DFT results

* C2GeSi in C2/m: DFT (r2SCAN) mean distance from the C site to its 4 nearest neighbours 1.773 Å
* LiMn2O3 in C2/c: DFT (PBEsol) (remark: not the ground state) volume 9.2 Å³ per atom